Calculated properties

PBEsol run on rhombohedral TiW3 (R-3m, no. 166), (0001) facet, 5.5 Å film finished: surface energy γ = 3.57 J/m^2